Simulation summary

1. gas-phase reaction TaEt5 + NH3 → TaEt4(NH2) + C2H6: ωB97M-V//PBE0-D3(BJ) (remark: not checked against measurements; the barrier from the reactants' complex may be much higher) ΔH‡ (298 K), one step, relative to separated reactants 39.9 kJ/mol, one-step Gibbs free energy barrier at 298 K and 1 bar relative to the separated reactants 85 kJ/mol, one-step Gibbs free energy barrier at 500 K and 1 bar relative to the separated reactants 116 kJ/mol, one-step Gibbs free energy barrier at 700 K and 1 bar relative to the separated reactants 147 kJ/mol
2. the gas-phase ligand exchange SiH(CH3)3 + AlCl3 → SiHCl(CH3)2 + Al(CH3)Cl2: ωB97M-V//ωB97X-D3(BJ) (remark: not checked against measurements) enthalpy of the singlet transition state relative to the separated reactants at 298 K 102.5 kJ/mol
3. gas-phase reaction GaMe2(NiPr2) → GaMe2(NHiPr) + propene: PBE0-D3(BJ) (remark: not checked against measurements) single-step enthalpy barrier at 298 K 264.7 kJ/mol, ΔS^‡ for one step at 298 K, 1 bar 2 J/(mol K)
4. gas-phase reaction Mo(NMe2)4 → MoH(NMe2)3 + MeN=CH2: ωB97M(2)//PBE0-D3(BJ) (remark: not checked against measurements; the saddle lies below the separated products; the products need a change of spin) single-step enthalpy barrier at 298 K 115.5 kJ/mol
5. the gas-phase ligand exchange Mo(CH2CHCH2)Cp(CO)2 + SiH2Cl2 → MoCpCl(CO)2 + SiH2ClCH2CHCH2: ωB97M-V//ωB97X-D3(BJ) (remark: not checked against measurements; part of the path wasn't followed, so the barrier may be higher) enthalpy of the singlet transition state relative to the separated reactants at 298 K 143.3 kJ/mol
6. gas-phase reaction C6H5NH2 + cyclo[OSiH2OSiH2OSiH2] → C6H5NHSiH2OSiH2OSiH2OH, second reactant: a molecular model of a siloxane ring of three Si; surface modeled: silica: PW6B95-D3(BJ)//ωB97X-D3(BJ) (remark: not checked against measurements) enthalpy of the singlet transition state relative to the separated reactants at 298 K 119.6 kJ/mol
7. reaction Hf(N(CH3)2)4(g) + SiH4(g) → Hf(N(CH3)2)3(SiH3)(g) + HN(CH3)2(g): PBE0-D3(BJ)//ωB97X-D3(BJ) (remark: not checked against measurements) enthalpy of the singlet transition state relative to the separated reactants at 298 K 87.4 kJ/mol
8. gas-phase oxidative addition Rh(EtCp) + NH3 → RhH(EtCp)(NH2): CCSD(T)//ωB97X-D3(BJ) (remark: the same calculation in ωB97M-V missed its lab check on activation energies; its basis overbinds saddles with such heavy atoms, so the barrier is probably too low) enthalpy of the singlet transition state relative to the separated reactants at 298 K -10.7 kJ/mol